According to HSE06@PBE, a 2D form of Bi2 S3 (untwisted bilayer, S over a subsurface S site of the other layer) has an electron affinity (EA) of 5.12 eV. According to HSE06 hybrid DFT, a 2D form of Mo1 Te2 (2L, θ = 180°, Te atop Mo) has an electron affinity (EA) of 3.74 eV. At the rSCAN level, Co1 Fe2 Ni2 Pt3 (No. 25) shows a net magnetization of 1.40 Bohr magnetons per atom. At the DFT-LDA level, a 2D form of Cr2 Se2 Te1 shows an enthalpy of formation of -0.16 eV atom⁻¹. At the r2SCAN meta-GGA level, ordered WSi0.5Ge0.5 (No. 25) shows an enthalpy of formation of 0.12 eV atom⁻¹. According to DFT (PBE), face-centered cubic Rh has a density of 12.17 g/cm^3, an average nearest-neighbor distance of 2.708 angstrom, an a of 3.830 angstrom and a mean interatomic distance between rhodium and its 12 nearest neighbouring atoms of 2.708 angstrom. Experiment gives it a density of 12.4 g/cm³ (cubic) and a = 3.796 Å (fcc, 293 K). At the PET-OMAD-S (machine-learned potential) level, Al4 Ba1 La1 (No. 191) shows a c44 of 28.69 GPa and a maximum zone-centre phonon frequency ω_max of the modelled cell of 321.8 cm-1. At the DFT (PBEsol) level, B2 Fe1 Ni1 (No. 14) (2:2 superlattice) shows a calculated energy band gap of 0.00 eV. At the MACE-MPA-0 (machine-learned potential) level, Cd1 Hg2 S6 Zn3 (No. 8) shows an enthalpy of formation of -0.53 eV atom⁻¹. At the SevenNet-0 (machine-learned potential) level, ordered ZrSSe0.25Te0.75 (No. 8) shows an enthalpy of formation of -1.24 eV atom⁻¹. At the PET-OMAD-S (machine-learned potential) level, Ge1 Pd1 Pt1 Si1 (No. 6) (1:1 superlattice) shows an incompressibility of 158 GPa. At the rev-vdW-DF2 level, a sheet of SnBiSbS4 (two layers, turned 180°, S over a deeper S) (remark: doubtful) shows an ionization potential (IP) of 5.94 eV. At the r2SCAN meta-GGA level, A-type Sc2O3 shows a directionally averaged hole effective mass (harmonic mean) of 0.836 m₀. At the DFT (PBE) level, Al2SbAs (Pmc21) (1 + 1 superlattice) shows an electron effective mass of 0.13 m₀. According to MACE-MPA-0 (machine-learned potential), Pd1 Pt1 Si2 (No. 11) (1:1 superlattice) has an atomic volume of 15.0 A^3/atom. At the PBE+D3 level, a sheet of Zn2AsBr (remark: doubtful: it includes the strain energy of another functional's geometry) shows an enthalpy of formation of -0.23 eV atom⁻¹.